First-principles data

Task: estimate the PET-OMAD-S (machine-learned potential) result for In at the Pd position in PdNiSi2 (P21/m, No. 11) (sublattice concentration 1/8).
Answer: ΔE_sub 3.03 eV

Task: estimate the PET-MAD-S 1.6 (machine-learned potential) result for Ag at the Pt position (site 1 of 3) in Y3Pt4 (R-3, No. 148) (sublattice concentration 1/16).
Answer: ΔE_sub 1.93 eV

Task: estimate the PBEsol result for O at the C position in Ti4CN3 (R-3m, No. 166) (sublattice concentration 1/4).
Answer: ΔE_sub -3.68 eV

Q: What does PET-OMat-S+D3(BJ) (machine-learned potential) give for S at the I position in bismuth selenoiodide (Pnma, No. 62) (sublattice concentration 1/8)?
A: The ΔE_sub is 1.39 eV.

Task: estimate the PET-MAD-S 1.6+D3(BJ) (machine-learned potential) result for Ge at the Ga position (site 2 of 5) in ordered GaP0.8As0.2 (Cm, No. 8) (sublattice concentration 1/15).
Answer: ΔE_sub 1.11 eV

Task: estimate the r2SCAN result for O at the N position (next to 1 Hf, 3 Nb and 2 Ta) in HfTaNb4N6 (Pm, No. 6) (sublattice concentration 1/12).
Answer: ΔE_sub -1.04 eV

Q: What does PBE give for La substituting for Sr in cubic SrTiO3 (Pm-3m) (1 in 8) (remark: doubtful: it includes the strain energy of another functional's geometry)?
A: The ΔE_sub is -1.04 eV.

Q: What does PBEsol give for Si substituting for Al (site 2 of 3) in Al2O3 (R-3) (1 in 16) (remark: doubtful: it includes the strain energy of another functional's geometry)?
A: The ΔE_sub is 5.00 eV.

Task: estimate the PET-OMat-S (machine-learned potential) result for Mo at the Nb position in B1 niobium carbide (sublattice concentration 1/16).
Answer: ΔE_sub 1.33 eV

Q: What does LDA give for Ga at the Ge position (site 2 of 2) in a sheet of GeAsSe (sublattice concentration 1/8) (remark: doubtful: it includes the strain energy of another functional's geometry)?
A: The ΔE_sub is 0.35 eV.

Task: estimate the SevenNet-l3i5 (machine-learned potential) result for B at the S position in ordered PbTe0.5S0.5 (R-3m, No. 166) (sublattice concentration 1/7).
Answer: ΔE_sub 4.49 eV

Q: What does SevenNet-l3i5 (machine-learned potential) give for C at the Ge position (site 2 of 2) in ordered Ge0.3Si0.7 (Cm, No. 8) (sublattice concentration 1/9)?
A: The ΔE_sub is 1.11 eV.

Q: What does LDA give for P at the O position in tetragonal zirconia (sublattice concentration 1/16) (remark: doubtful: it includes the strain energy of another functional's geometry)?
A: The ΔE_sub is 9.20 eV.

Q: What does PBE give for Cd at the Ga position in Be4ReGa (F-43m, No. 216) (sublattice concentration 1/4) (remark: doubtful: it includes the strain energy of another functional's geometry)?
A: The ΔE_sub is 1.25 eV.

Task: estimate the PBEsol+D3(BJ) result for Al at the Ge position in cristobalite-type germanium dioxide (P41212, No. 92) (sublattice concentration 1/8).
Answer: ΔE_sub -0.88 eV

Task: estimate the LDA result for I at the Se position in ordered In0.25Ga0.75Se0.25S0.75 (P3m1, No. 156) (sublattice concentration 1/4) (remark: doubtful: it includes the strain energy of another functional's geometry).
Answer: ΔE_sub 1.20 eV

Q: What does vdW-DF-cx give for Zn at the Ga position in fluorite-type PtGa2 (Fm-3m, No. 225) (sublattice concentration 1/16) (remark: doubtful: it includes the strain energy of another functional's geometry)?
A: The ΔE_sub is 0.27 eV.

Task: estimate the SevenNet-l3i5+D3(BJ) (machine-learned potential) result for C at the N position (site 3 of 3) in BaSi6N8 (Imm2, No. 44) (sublattice concentration 1/16).
Answer: ΔE_sub 3.92 eV

Q: What does r²SCAN+rVV10 give for Br at the Te position (site 2 of 5) in SnGeSb2Te5 (Cm, No. 8) (sublattice concentration 1/20) (remark: doubtful: it includes the strain energy of another functional's geometry)?
A: The ΔE_sub is -0.92 eV.

Q: What does PBE give for P at the C position (site 1 of 3) in Ta4C3 (R3m, No. 160) (sublattice concentration 1/12)?
A: The ΔE_sub is 2.01 eV.

Task: estimate the PBE+D3(BJ) result for Ga substituting for W (site 2 of 4) in W4Se5Te3 (P3m1) (1 in 12).
Answer: ΔE_sub 2.73 eV

Task: estimate the PBE result for O substituting for N (next to 3 Hf and 3 Zr) in Hf2Zr2CN3 (R-3m) (1 in 12).
Answer: ΔE_sub -1.50 eV

Q: What does PBEsol give for Zn at the Al position in ordered AgGa0.5Al0.5O2 (P-3m1, No. 164) (sublattice concentration 1/4) (remark: doubtful: it includes the strain energy of another functional's geometry)?
A: The ΔE_sub is 5.16 eV.

Q: What does PET-OMat-S (machine-learned potential) give for Ni at the vanadium position in NbVN2 (Pmm2, No. 25) (sublattice concentration 1/8)?
A: The ΔE_sub is 3.44 eV.

Task: estimate the LDA result for As at the Si position (site 1 of 5) in ordered CoNiSi3.5Ge0.5 (Fmm2, No. 42) (sublattice concentration 1/14) (remark: doubtful: it includes the strain energy of another functional's geometry).
Answer: ΔE_sub 0.89 eV

Q: What does LDA give for I substituting for Te (site 4 of 4) in Sc4GeTe7 (P-3m1) (1 in 21) (remark: doubtful: it includes the strain energy of another functional's geometry)?
A: The ΔE_sub is 0.36 eV.

Task: estimate the MACE-MPA-0 (machine-learned potential) result for Br at the O position (2-fold site) in titanium dioxide (Pnma, No. 62) (sublattice concentration 1/16) (remark: doubtful).
Answer: ΔE_sub 3.22 eV

Task: estimate the r2SCAN result for Nb at the Ti position (next to 2 Ag, 4 Cu and 8 Ti) in Ti2AgCu (P4mm, No. 99) (sublattice concentration 1/16).
Answer: ΔE_sub 0.42 eV

Task: estimate the MACE-MPA-0 (machine-learned potential) result for Ni at the Zn position in Ta2ZnS4 (P-3m1, No. 164) (sublattice concentration 1/4) (remark: doubtful: it includes the strain energy of another functional's geometry).
Answer: ΔE_sub -0.23 eV

Task: estimate the PBE result for Sb at the N position (site 1 of 6) in InGa5N6 (Cm, No. 8) (sublattice concentration 1/18).
Answer: ΔE_sub 5.51 eV

Q: What does PBE+D3(BJ) give for I at the Se position (site 2 of 7) in ordered WSe1.75Te0.25 (P3m1, No. 156) (sublattice concentration 1/28)?
A: The ΔE_sub is 1.76 eV.

Task: estimate the SevenNet-0 (machine-learned potential) result for Zr at the Ti position in TiNbCN (R3m, No. 160) (sublattice concentration 1/7).
Answer: ΔE_sub 0.34 eV